Calculated properties

r2SCAN+D3(BJ)-ATM predicts that the (101) surface of Sc3Cu2 (P4/mmm) (12.6 Å thick layer) (remark: doubtful: it includes the strain energy of another functional's geometry) has a surface formation energy of 1.77 J/m².

r2SCAN gives substitutional Pb on the Sn site (Pb_Sn) in Ba3MnSn2O9 (P-3m1) (on 1 of 4 sublattice sites) (remark: doubtful: it includes the strain energy of another functional's geometry) a ΔE_sub of 2.83 eV.

PET-MAD-S 1.6 (machine-learned potential) gives the neutral Ti vacancy (V_Ti) (site 1 of 3) in Ti2Se3 (P-31c) (Ti-rich case, periodic cell with 40 atoms) a defect formation energy of 2.75 eV.

HSE12s predicts that a 2D sheet of PbMn2I6 (C2/m) (2-layer-thick film) has a maximum spin magnetic moment on a single atom of 4.769 Bohr magnetons.

r2SCAN predicts that B2 MnPd (remark: not the ground state) has a cell length a of 3.112 Å. Experimentally, MnPd (Pm-3m) has a = 3.16 Å (β, CsCl type, approximate).

mTASK gives the (100) surface of UCuBi2 (P4/nmm) (6.8 Å thick layer) (remark: not the ground state) a N(E) within ~0.2 eV of E_F of 0.686 states/eV per atom, a near-E_F spin polarization of 52.08 % and a maximum spin magnetic moment on a single atom of 2.766 Bohr magnetons.

r2SCAN predicts that Bi substituting for Sb in CsSnSb (P3m1) (1 in 9) has a ΔE_sub of 0.21 eV.

r2SCAN predicts that the neutral W vacancy (V_W) (site 5 of 6) in TiTaW14 (Cmmm) (32-atom supercell) has a N(E) within ~0.4 eV of E_F of 0.513 states/eV per atom.

PBEsol predicts that substitutional Se on the P site (Se_P) (site 1 of 2) in Al4P2AsSb (I-4) (on 1 of 8 sublattice sites) (remark: doubtful) has a total spin moment per cell of 0.093 Bohr magnetons and a maximum spin magnetic moment on a single atom of 0.001 Bohr magnetons.

mTASK gives substitutional Ga on the W site (Ga_W) in a sheet of WSeTe (6.25% Ga doping) a N(E) within ~0.4 eV of E_F of 0.184 states/eV per atom.

r2SCAN gives Y2Pt3AuAl4 (P-4m2) a cell length a of 4.230 Å and a c-axis lattice parameter of 10.40 Å.

PBEsol gives the (010) surface of CoCu4Al5 (C2/m) (4.0 Å film) a work function Φ of 4.55 eV.

r2SCAN+SOC predicts that SrLa3Rh8 (R3m) has a N(E) within ~0.4 eV of E_F of 0.761 states/eV per atom.

r2SCAN gives Ca3SiO (Pm-3m) a v_L (polycrystal) of 7.335 km/s, an aggregate shear-wave velocity V_S of 4.623 km/s and a Debye temperature from elastic constants of 550.3 K.

r2SCAN gives Zn substituting for In in InSn2Br5 (Fmmm) (1 in 4) a cell length a of 11.77 Å, a b-axis lattice constant of 11.80 Å and a c-axis lattice parameter of 14.51 Å.

PET-OMat-S+D3(BJ) (machine-learned potential) gives a neutral Zr interstitial in Hf2ZrS4Se2 (P-3m1) (36-atom cell, from the pure elements) a defect formation energy of -2.07 eV.

DD-PBE0 gives substitutional Cs on the Rb site (Cs_Rb) (6-fold site) in Rb3RhH6 (Fm-3m) (on 1 of 12 sublattice sites) a calculated widest DOS gap near the Fermi level E_F of 5.684 eV and a calculated occupied-unoccupied gap of 5.684 eV.

r2SCAN predicts that CuCdGaS3 (Cm) has a cell volume per atom of 20.7 Å3/atom.

HSE06 gives the (10-10) surface of ScAgSe2 (P-3m1) (16.7 Å thick layer) an average nearest-neighbor distance ⟨d_NN⟩ of 2.707 Å, a height difference between the highest and lowest nuclei in the film of 15.68 Å and a smallest interatomic separation of 2.603 Å.

r2SCAN gives the (11-20) surface of RuNi3Cu2 (P3m1) (6.3 Å thick layer) (remark: doubtful) a work function Φ of 4.40 eV.

TASK predicts that Cu3SbSe4 (P-43m) has a N(E) within ~0.4 eV of E_F of 0.373 states/eV per atom.

rVV10 gives Nb5Se2 (I4/mmm) an incompressibility of 80 GPa.

PET-OMAD-S (machine-learned potential) predicts that Pb6Se5Te (P-3m1) has a lowest zone-centre optic mode frequency (negative when imaginary) of 26.50 1/cm.

HLE17 predicts that neutral antisite P on the Al sublattice (P_Al) (next to 1 As and 3 P) in Ga3Al3P5As (P2) (24-atom supercell) (remark: doubtful) has a total spin moment per cell of 0.079 Bohr magnetons.

r2SCAN+rVV10 gives substitutional Co on the Mo site (Co_Mo) in epsilon-molybdenum(VI) oxide (on 1 of 8 sublattice sites) a cell length a of 3.884 Å, a b-axis lattice constant of 3.663 Å, a c-axis lattice parameter of 7.028 Å, an average of the 4 shortest interatomic distances from the doping site of 1.778 Å and a relative change in mean atomic volume of -1.604 %.

HSE06 gives TaCrP (P-62m) (remark: doubtful: it includes the strain energy of another functional's geometry) a ΔE_f of -0.46 eV/atom.

r2SCAN+D3(BJ) gives the (100) surface of BaMgBiH (P4/nmm) (7.1 Å thick layer) an ionization potential (IP) of 3.51 eV.

r2SCAN predicts that the (111) surface of Hf2Rh6C (Fm-3m) (4.6 Å thick layer) has a work function Φ of 4.89 eV.

r2SCAN gives In substituting for Sn (next to 2 Ge and 2 Sn) in SnGe3 (P-1) (1 in 8) a ΔE_sub of 0.03 eV.

HSE06 gives the (010) surface of Mn2Fe3Pd (C2/m) (7.0 Å thick layer) (remark: doubtful: it includes the strain energy of another functional's geometry) a surface formation energy of 0.87 J/m².

mBEEF predicts that Nb3CAs (Cmcm) has a N(E) within ~0.4 eV of E_F of 0.536 states/eV per atom.

PBEsol+D3(BJ) predicts that BaCaMg4Bi4 (Cmmm) has a calculated E_gap of 0.00 eV.